Simulation summary

compound & symmetry & case & theory & remark & density of states within about 0.2 eV of the Fermi energy [states/eV per atom] \\
\hline
orthorhombic AsCu3S2Se2 & Cmm2, no. 35 & using the Cu3TaSe2S2 cell parameters & r²SCAN & doubtful & 0.247 \\